Calculated properties

Crystal & Space group & Theory & Theoretical least direct gap by G0W0 with spin-orbit coupling [eV] & Theoretical excess of the least direct gap over the band gap by G0W0 with spin-orbit coupling [eV] \\
\hline
AgAlTeS & I212121 & G₀W₀@r2SCAN (with r2SCAN's spin-orbit coupling added) & 2.37 & 0.17 \\
B$_4$As$_3$S$_4$ & P-3, trigonal & G₀W₀@r2SCAN (with r2SCAN's spin-orbit coupling added) & 1.85 & 0.09 \\
K$_9$Hg$_5$TlTe$_5$ & P1, triclinic & G₀W₀@r2SCAN (with r2SCAN's spin-orbit coupling added) & 2.08 & 0.18 \\
Cd$_8$Be$_3$O$_{11}$ & Cc, monoclinic & G₀W₀@r2SCAN (with r2SCAN's spin-orbit coupling added) & 2.14 & 0.00 \\
NaLiTlMgSbSe4 & P63mc & G₀W₀@r2SCAN (with r2SCAN's spin-orbit coupling added) & 1.25 & 0.05 \\
zinc indium selenide & Fd-3m, cubic & G₀W₀@r2SCAN (with r2SCAN's spin-orbit coupling added) & 1.25 & 0.09 \\
BaPbS$_2$ & I4$_1$/amd, tetragonal & G₀W₀@r2SCAN (with r2SCAN's spin-orbit coupling added) & 2.04 & 0.01 \\
Al$_5$O$_6$(AsO$_4$) & Pmn2$_1$, orthorhombic & G₀W₀@r2SCAN (with r2SCAN's spin-orbit coupling added) & 7.42 & 0.00 \\
Ba$_2$SnTe$_4$ & P2$_1$/m, monoclinic & G₀W₀@r2SCAN (with r2SCAN's spin-orbit coupling added) & 1.63 & 0.06 \\
scandium tellurate & P321, trigonal & G₀W₀@r2SCAN (with r2SCAN's spin-orbit coupling added) & 5.87 & 0.13 \\
AlGeAsO$_6$ & Pc, monoclinic & G₀W₀@r2SCAN (with r2SCAN's spin-orbit coupling added) & 4.28 & 0.00 \\
ordered Cd$_{0.75}$Zn$_{0.25}$Te & P-43m, cubic & G₀W₀@r2SCAN (with r2SCAN's spin-orbit coupling added) & 1.63 & 0.00 \\
Sn(SO$_4$)(SeO$_4$) & P-3, trigonal & G₀W₀@r2SCAN (with r2SCAN's spin-orbit coupling added) & 5.86 & 0.14 \\
columbite-type stannic oxide & - & G₀W₀@r2SCAN (with r2SCAN's spin-orbit coupling added) & 3.70 & 0.00 \\
Sb$_3$(AsN$_2$)(N$_3$)$_8$ & P-1, triclinic & G₀W₀@r2SCAN (with r2SCAN's spin-orbit coupling added) & 2.97 & 0.00 \\
SrBiTiO$_3$F$_3$ & Pc, monoclinic & G₀W₀@r2SCAN (with r2SCAN's spin-orbit coupling added) & 5.11 & 0.13 \\
scheelite-type bismuth(III) arsenate & - & G₀W₀@r2SCAN (with r2SCAN's spin-orbit coupling added) & 4.48 & 0.11 \\
CaBi$_2$O$_4$ & P4$_2$/mbc, tetragonal & G₀W₀@r2SCAN (with r2SCAN's spin-orbit coupling added) & 4.23 & 0.00 \\
ordered In$_{1.75}$Ga$_{0.25}$O$_3$ & C2/c, monoclinic & G₀W₀@r2SCAN (with r2SCAN's spin-orbit coupling added) & 2.99 & 0.04 \\
magnesium gallate & Pnma, orthorhombic & G₀W₀@r2SCAN (with r2SCAN's spin-orbit coupling added) & 5.77 & 0.13 \\
Ca4SiTe2 & I-42d & G₀W₀@r2SCAN (with r2SCAN's spin-orbit coupling added) & 2.07 & 0.26 \\
CsAgPt3Se4 & P6/mmm & G₀W₀@r2SCAN (with r2SCAN's spin-orbit coupling added) & 1.70 & 0.38 \\
AlSiCN & P3m1, trigonal & G₀W₀@r2SCAN & 5.83 & 0.91 \\
In5Ga3N8 & P-4 & G₀W₀@r2SCAN (with r2SCAN's spin-orbit coupling added) & 1.12 & 0.00 \\